Calculated properties

1. tin(IV) bromide (SnBr4) in P-43m: r²SCAN+D3(BJ) density 3.995 g/cm³, mean distance to the nearest neighbour 2.456 Å, lattice constant a 5.669 Å, mean distance from the Br site to its first shell of neighbours 2.456 Å; vs measured: SnBr4 (P21/c): density 3.7 g/cm³ (298 K)
2. tellurium (Te) in Pm-3m: DFT-r2SCAN density 6.542 g/cm³, mean distance to the nearest neighbour 3.188 Å, lattice constant a 3.188 Å, shortest distance from Te to another atom 3.188 Å; vs measured: Te (hcp): density 6240 kg/m³, or 6.24 g/cm³
3. Ag3Bi2Sb3 in Pm, P = 1.5 GPa: DFT-PBEsol density 9.608 g/cm³, mean distance to the nearest neighbour 2.876 Å, mean distance from the Sb site to its first shell of neighbours 3.336 Å
4. InGa2Sb3 in Cm: DFT-PBE density 5.333 g/cm³, mean distance to the nearest neighbour 2.720 Å, lattice constant a 16.70 Å, lattice constant b 4.485 Å, lattice constant c 10.71 Å, β of the conventional cell 105.9 °